(10-10)-oriented AgGa₃Al surface (P6₃mc), d_slab = 7.7 Å
functional: HSE06 hybrid DFT
density of states within about 0.2 eV of the Fermi level: 0.277 states/eV per atom

CaIn₂PbBr₆ (R3), neutral In vacancy (site 2 of 2), 30 atoms/cell
functional: r2SCAN meta-GGA
net spin moment of the cell: 1 μB
largest spin moment on one atom: 0.373 μB

(010)-oriented GdO₂ surface (C2/m), d_slab = 3.9 Å
functional: DFT (PBEsol)
ionization energy: 4.6 eV

(100)-oriented IrRh surface (Pmmn), d_slab = 12.1 Å
functional: SevenNet-l3i5 (machine-learned potential)
surface energy: 2.2 J/m²

(100)-oriented Na₄InBr₅ surface (I4/m), d_slab = 9.6 Å
functional: HSE06 hybrid DFT
computed band gap: 3.6 eV

(11-20)-oriented delafossite PdCoO₂ surface, d_slab = 4.2 Å
functional: DFT (PBEsol)
surface energy: 1.7 J/m²

HgCd₄STe₄ (I-4)
functional: PET-OMat-S+D3(BJ) (machine-learned potential)
volume: 33 Å³ per atom

Hf₃Ta₂Ga₃ (P6₃/mcm), Si atom occupying a Ga lattice site, 1 in every 12 substituted
functional: r2SCAN meta-GGA
substitution energy: -0.9 eV

GeO2 (Pna21), (010) surface, 14.3 Å film
functional: r2SCAN meta-GGA
surface energy: 1.6 J/m²

HfTiCu₂Ge₄ (P4mm), Zr atom occupying a Ti lattice site, 1 in every 4 substituted
functional: DFT (PBEsol)
substitution energy: -0.5 eV

(010)-oriented Nb₂WRuO₈ surface (Cmmm), d_slab = 3.4 Å
functional: DFT (PBEsol)
remark: doubtful: a missing or small moment may come from starting with too little spin, or none
work function: 6.5 eV

La₃LuCr₄C₂Si₄ (Amm2)
functional: HSE06 hybrid DFT
formation energy: -0.2 eV per atom